| Compound | Space group | Functional | Remark | Energy of mixing from Zr2Se3Te and Sn2Se3Te in the Cc structure [meV/atom] |
|---|---|---|---|---|
| triclinic Zr3SnSe6Te2 | No. 1 | r2SCAN+D3(BJ) | doubtful: it includes the strain energy of another functional's geometry | 35.43 |